Compound  Method  Remark  Thermochemical threshold at 0 K [eV]
the gas-phase dissociative electron attachment e⁻ + ZnMe(NMe2) → ZnMe + NMe2⁻  ωB97M-V//ωB97X-D3(BJ)  not checked against measurements  2.48
the gas-phase dissociative ionization e⁻ + CF2Cl2 → CFCl2⁺ + F + 2 e⁻  r2SCAN-D4//ωB97X-D3(BJ)  -  12.97
the gas-phase ion-pair formation e⁻ + RuOBr → RuO⁺ + Br⁻ + e⁻  CCSD(T)//ωB97X-D3(BJ)  not checked against measurements; some of this molecule's thresholds have a large triples correction; a ground state's spin is unsure; spin-contaminated  8.36
gas-phase DEA pathway from GaH3(NH3) to H plus a GaH2(NH3)⁻ ion consisting of weakly bound subunits  r2SCAN-D4//ωB97X-D3(BJ)  not checked against measurements  2.81
PBr2 + Br⁺ + 2e⁻ channel in the electron ionization of gas-phase PBr3  CCSD(T)//ωB97X-D3(BJ)  not checked against measurements  14.18
gas-phase reaction e + GaH2(AsH3) → AsH3⁺ + GaH2 + 2e  r2SCAN-D4//ωB97X-D3(BJ)  not checked against measurements  10.16
gas-phase dissociative ionization e⁻ + TeH(SiMe3) → Te(SiMe3)⁺ + H + 2 e⁻  B2GP-PLYP-D3(BJ)//ωB97X-D3(BJ)  not checked against measurements  10.53
the gas-phase dissociative electron attachment e⁻ + RuOCl4 → RuCl4⁻ + O  B2GP-PLYP-D3(BJ)//ωB97X-D3(BJ)  not checked against measurements  -0.09
La(SH)⁺ + SH + 2e⁻ channel in electron ionization of gas-phase La(SH)2  B2GP-PLYP-D3(BJ)//ωB97X-D3(BJ)  not checked against measurements  9.52
the gas-phase dissociative ionization e⁻ + YCl2(NHMe) → YCl2 + NHMe⁺ (rearranged) + 2 e⁻  r2SCAN-D4//ωB97X-D3(BJ)  not checked against measurements  10.03
polar dissociation of an isolated OsO3F molecule to OsO3⁺ and F⁻ by electron impact  PBE0-D3(BJ)//ωB97X-D3(BJ)  not checked against measurements  10.69
the gas-phase dissociative electron attachment e⁻ + Rh(SiH3)(CO)2 → Rh(SiH3)(CO)⁻ + CO  B2GP-PLYP-D3(BJ)//ωB97X-D3(BJ)  not checked against measurements  0.32
dissociative electron ionisation of an isolated LuCl2 molecule into LuCl⁺, atomic chlorine and 2 outgoing electrons  r2SCAN-D4//ωB97X-D3(BJ)  not checked against measurements  11.68
gas-phase dissociative electron attachment e⁻ + ZnMe(GeH3) → Zn(GeH3) + CH3⁻  r2SCAN-D4//ωB97X-D3(BJ)  not checked against measurements  2.92
electron-impact dissociative attachment of Ge(GeH3)Cl3 gas forming Ge(GeH3)Cl2 and Cl⁻  PBE0-D3(BJ)//ωB97X-D3(BJ)  not checked against measurements  0.28
dissociative electron ionisation of an isolated GeF2Cl2 molecule into GeFCl2⁺, atomic fluorine and 2 outgoing electrons  PBE0-D3(BJ)//ωB97X-D3(BJ)  not checked against measurements  13.90